First-principles data

a collision-limit estimate on PBE0-D3(BJ) with Lindemann falloff gives the gas-phase reaction Ir(C2H4)2Cp → Ir(C2H4)Cp + C2H4 (remark: not checked against measurements) an upper bound on the rate constant as log10(k/s⁻¹), 300 °C, 100 Pa N₂ of -0.6.

DD-r²SCAN predicts that F on O's site next to a vacancy of O in HfO2 [Pca21] (in its lowest form at each charge) (remark: not checked against measurements) has a relaxation volume of the defect with charge 0 of -0.8 Å³.

DFT-r2SCAN predicts that (110) cleavage of TiAl₃ (titanium trialuminide) [I4/mmm, #139] (D022 structure, cut between atomic planes 1.35 Å apart, with Al outermost on one side and Ti and Al on the other) (remark: not checked against measurements; may depend on the slab's thickness; r2SCAN probably overstates the clean faces' magnetism) has an ideal work of separation to form two surfaces relaxed with (1×1) periodicity of 3.40 J m-2.

DFT-r2SCAN predicts that an extra B atom in amorphous Ta2N (mean over cells) (remark: not checked against measurements; an unconverged hop may be higher; a learned potential made the glass) has a zero-point correction to the activation energy of diffusion of -0.02 eV.

DFT-r2SCAN gives a freestanding 0.78 nm (001) film of MoSi₂ (molybdenum disilicide) [I4/mmm, #139] (6 atomic layers, both faces Si-terminated and cut 1.29 Å above the next Mo layer) a relaxed interlayer distance between layers 1 and 2 from the top of 1.203 Å, a relaxed interlayer distance between layers 2 and 3 from the top of 1.297 Å and a relaxed interlayer distance between layers 3 and 4 from the top of 1.253 Å.

optB88-vdW//rev-vdW-DF2 predicts that CH₂CH(C)C(CCH)CHC* → CH₂CHC(CCH)CHC* + C* on Ru(10-15) (remark: the same calculation in rev-vdW-DF2 missed its lab check) has an energy barrier for the surface reaction from the adsorbed initial state of 0.47 eV.

transition-state theory on HSE06-D3(BJ)//r²SCAN+rVV10 gives an inhibitor layer of pyridine (bound by pyridine → pyridine*) on amorphous Ta2O5 with 4.7 OH per nm² (1.27 nm² cell, 0.8 molecules per nm²) (remark: r2SCAN+rVV10 missed its lab check on layers' densities and losses; one patch of a glass that a learned potential made; the slab has a lower form) a decadic logarithm of the molecular desorption rate constant in s⁻¹ at 150 °C of 0.2, a decadic logarithm of the molecular desorption rate constant in s⁻¹ at 250 °C of 3.4, a decadic logarithm of the molecular desorption rate constant in s⁻¹ at 350 °C of 5.6 and a decadic logarithm of the molecular desorption rate constant in s⁻¹ at 450 °C of 7.1.

optB88-vdW//r²SCAN+rVV10 predicts that the reaction BuPO3H2 → O2P(OH)Bu* + H* (by O-H scission, opening one of the surface's Si-Si bonds; BuPO3H2 = butylphosphonic acid) on Si(100)-(2×1):H with one H per dimer atom (1.18 nm² cell) (remark: not checked against measurements) has a reaction energy to the adsorbed products, relative to the separated reactants of -1.34 eV.

DFT-r2SCAN gives C15 MgCu₂ (remark: not checked against measurements) a λ of 0.253, a transport lambda from the Eliashberg transport spectral function, 2∫α²_trF(ω)/ω dω of 0.243 and a logarithmically averaged phonon energy ħω_log of 16.7 meV.

r²SCAN with half a core hole predicts that an O atom (neighbours Ga at 1.84 Å (which has 5 O), Ga at 1.85 Å (4 O), In at 2.21 Å (5 O)) in non-crystalline In–Ga–Zn oxide with [In]:[Ga]:[Zn] = 1:3:2 (defect-free, quenched sample 2, rearranged to a lower form, 1 eV broadening, energy scale calibrated to ZnO's measured peak) (remark: such values missed their lab check; a learned potential made the glass) has an O K-edge XANES onset energy at σ = 0.25 Mb of 532.23 eV, a normalized first moment of the O K-edge XAS spectrum over 528–548 eV of 539.23 eV, an energy of the 1st of 4 peaks in the oxygen K-edge X-ray absorption spectrum of 535.4 eV, an energy position of oxygen K-edge XANES peak 2 of 4 of 537.8 eV, a position of the 3rd of 4 oxygen K-edge X-ray absorption peaks of 541.0 eV and a location of the 4th of 4 maxima in the O K-edge absorption cross-section of 546.1 eV.

ωB97X-D3(BJ) gives gaseous Ru(PF3)4⁻ (doublet, anion of: tetrakis(trifluorophosphine)ruthenium) a stockholder (Hirshfeld) charge on Ru of -0.12 e, a least positive Hirshfeld charge on one trifluorophosphine ligand of -0.24 e, a most positive Hirshfeld charge on one trifluorophosphine ligand of -0.16 e, a Hirshfeld spin population on the Ru atom of 0.57, a lowest Hirshfeld spin population on one trifluorophosphine ligand of 0.09 and a highest Hirshfeld spin population on one trifluorophosphine ligand of 0.11.

DFT-r2SCAN predicts that Gd-substituted Ga₀.₇₅Sc₀.₂₅N in the layered hexagonal phase, kept flat, with Gd at 12.5% cation-site occupancy (stress-free, one quasi-random Ga30Sc12Gd6N48 cell) (remark: not checked against measurements) has a relative energy (wurtzite phase = 0) of 209.7 meV per formula unit.

HSE06 on r²SCAN geometries gives a Ga atom (bonded to 4 O; 3.17 Å from the defect) at interstitial H (charge -1; as a hydroxyl; nearest metals Zn at 2.5 Å, Zn at 2.5 Å, Zn at 2.5 Å, Zn at 2.6 Å and Zn at 3.1 Å) in non-crystalline In–Ga–Zn oxide with [In]:[Ga]:[Zn] = 1:1:4 (remark: such values missed their lab check; a learned potential made the glass; metals trap two of the electrons, and in HSE06 such forms are almost never as stable as charge +1) a nuclear quadrupole coupling constant C_Q of ⁷¹Ga of -7.0 MHz.

HSE06 on r²SCAN+rVV10 geometries predicts that a free-standing (-101) film of 6 cation layers cut from monoclinic (P21/c) ZrO2 (bare) (remark: not checked against measurements; the k-mesh can miss a band edge) has an ionisation potential averaged over the two faces of 7.45 eV, an electron affinity averaged over both surfaces of 1.94 eV and a computed bandgap (counting any surface states) of 5.50 eV.

ωB97M-V/SMD//B3LYP-D4 gives the aqueous reaction in which H₃PO₄ breaks the Ge-Ge bond of the Ge model cluster GeH₂(GeH₃)-GeH₃ (3 further explicit waters, etchant at 1 mol/L, direct path with no adduct) (remark: this method missed its lab check) a ΔE_elec of the reactant complex vs. separated reactants of -31.1 kJ mol⁻¹, an electronic energy of the first transition state relative to the separated reactants (Ge-O forms, Ge-Ge breaks and H transfer) of 114.2 kJ/mol, an electronic energy of intermediate IM (target bond cleaved, entering group bonded to the central atom) measured from the separated-reactant limit of 108.7 kJ mol⁻¹, an electronic energy of the hydrogen-transfer transition state (TS2) referenced to the infinitely separated reactants of 110.9 kJ mol⁻¹ and an E_elec(PC) rel. to isolated reactants of -21.6 kJ mol⁻¹.

r²SCAN+rVV10 gives the reaction Cl* + H* → HCl(g) (recombinative desorption) at neighbouring atoms of two dimers in one row (Si-Cl and Ge-H) on otherwise clean Si₀.₅Ge₀.₅(001)-2×1 with its in-plane lattice constant fixed to that of Si (strain −2.0%) (2.36 nm² cell) (remark: one random arrangement of the alloy) a ΔE_ZPE of the reaction, with the products at infinite separation of -0.07 eV.